Calculated properties

PBEsol on r2SCAN+rVV10 geometries gives the layered Ruddlesden-Popper perovskite Sr5Hf4O13 (Cmc21 symmetry, no applied stress, a ≤ b in the frame of the ideal RP cell) (remark: not checked against measurements) a ⟨Z*_aa⟩ of Sr of 2.46 e, a ⟨Z*_bb⟩ of Sr of 2.46 e, a mean strontium Born dynamical charge along c of 2.56 e, a ⟨Z*_aa⟩ of Hf of 5.68 e, a ⟨Z*_bb⟩ of Hf of 5.68 e and a mean hafnium Born dynamical charge along c of 5.45 e.